DFT results

Task: estimate the r2SCAN+rVV10 result for the Pd4Se (001) surface (space group No. 114) (8.5 Å film) (remark: doubtful: it includes the strain energy of another functional's geometry).
Answer: surface energy 1.56 J m-2

Task: estimate the PBEsol result for the FePt (11-20) surface (space group No. 166) (6.7 Å film).
Answer: surface energy 2.34 J m-2